Computed values

Br6 Tl4 Zn1 [P4/mnc] by r2SCAN+rVV10 → energy above hull 25 meV/atom, cohesive energy 2.78 eV/atom, density 6.79 g/cm³, formation energy with spin-orbit coupling -0.899 eV/atom
Y3RuGa3Si2 [P-62m] by r2SCAN meta-GGA → mean Bader basin volume (Y) 15.4 Å³, mean Bader basin volume (Ru) 22.4 Å³, mean Bader basin volume (Ga) 17.8 Å³, mean Bader basin volume (Si) 25.6 Å³
Mn1 Pd5 Sn1 [P4/mmm] by r2SCAN meta-GGA → states at Fermi level with spin-orbit coupling 0.42 per eV per atom
Au11 Mg1 [Cmmm] by r2SCAN meta-GGA → reflectance (450 nm) 41 %, reflectance (550 nm) 67 %, reflectance (633 nm) 88 %, reflectance (650 nm) 89 %
Ge3MoF9 [Cc] by r2SCAN+U → energy of formation -2.3 eV/atom
Co7 Mn2 Y3 [R-3m] by r2SCAN meta-GGA → volume 15 Å³/atom
Cd1 O8 Sr1 Tc2 [I-4] by r2SCAN meta-GGA → net moment 0.0 μB/atom
Cd1 Hg1 O1 Se1 [Pca21] by r2SCAN meta-GGA → energy of formation -0.6 eV/atom
YAlGe [Cmcm] by r2SCAN meta-GGA → plasma frequency 4.17 eV, rms Fermi velocity 7.05 ×10⁵ m/s, resistivity times mean free path 21.1 ×10⁻¹⁶ Ω m², lowest plasma frequency 3.38 eV, highest plasma frequency 4.76 eV, resistivity times mean free path along best axis 15.3 ×10⁻¹⁶ Ω m²
Cu2 Hf3 Sc1 [P4mm] by r2SCAN meta-GGA → cohesive energy with spin-orbit coupling 5.09 eV/atom
Pd6 Si5 [P21/m] by r2SCAN meta-GGA → energy of formation -0.5 eV/atom
Ca1 La1 Ni4 Sn2 [P-6m2] by r2SCAN meta-GGA → theoretical band gap 0.0 eV